Q: What does PBE give for MnP-type WP (100) (slab thickness = 5.7 Å)?
A: The D(E) averaged from about 0.2 eV below to about 0.2 eV above EF is 0.547 states/eV per atom.

Task: estimate the r2SCAN+D3(BJ)-ATM result for In2CO (R3m).
Answer: D(E) averaged from about 0.2 eV below to about 0.2 eV above EF 0.191 states/eV per atom

Task: estimate the r²SCAN result for a (010) slab of Sc2Pt3Si2 (approx. thickness 13 Å, Hf instead of the outermost Sc).
Answer: D(E) averaged from about 0.2 eV below to about 0.2 eV above EF 0.342 states/eV per atom

Task: estimate the PBE+rVV10L result for rock-salt ZrN (001) (slab thickness = 11.4 Å).
Answer: D(E) averaged from about 0.2 eV below to about 0.2 eV above EF 0.350 states/eV per atom

Task: estimate the r²SCAN result for monoclinic W2MoGeSi5 (Cm).
Answer: D(E) averaged from about 0.2 eV below to about 0.2 eV above EF 0.075 states/eV per atom

Task: estimate the PBE result for trigonal CoAgAl (11-20) (P3m1) (slab thickness = 4.2 Å).
Answer: D(E) averaged from about 0.2 eV below to about 0.2 eV above EF 0.873 states/eV per atom, spin polarisation of the electronic states near the Fermi level -31.57 % and maximum spin magnetic moment on a single atom 1.623 μB

Task: estimate the r2SCAN+rVV10 result for a (100) film of SrAl4 (about 11 Å thick, with Sn for the outermost Al).
Answer: D(E) averaged from about 0.2 eV below to about 0.2 eV above EF 0.422 states/eV per atom

Task: estimate the r²SCAN result for gamma-CuTi-type ZrAg (110) (slab thickness = 4.9 Å).
Answer: D(E) averaged from about 0.2 eV below to about 0.2 eV above EF 1.002 states/eV per atom